Calculated properties

TaHfS2Se2 [No. 8], 2D sheet, 2-layer stack; HISS; density of states within about 0.2 eV of the Fermi energy: 0.265 states/eV per atom
AlGa2Co3(110) slab [No. 123], t_film = 8.0 Å; DFT (r2SCAN); vacuum work function: 4.94 eV
NiRu2Mo, (100) surface slab, thickness ≈ 8 Å, indexed as {11-20} in the underlying hexagonal cell, Cu substituted for the outermost Ni; DFT (PBEsol); mean nearest-neighbor separation: 2.555 Å; out-of-plane distance between the outermost atoms: 6.712 Å; substituent–host nearest-neighbor distance in the film: 2.538 Å
Al5GaAs4Sb2 [No. 8]; DFT (PBEsol); cell parameter a: 7.112 Å; b-axis lattice constant: 4.136 Å; lattice parameter c: 20.36 Å; ρ_calc: 4.147 g/cm³; mean nearest-neighbor separation: 2.505 Å; mean nearest-neighbour (NN) distance of arsenic for a coordination number of 4: 2.493 Å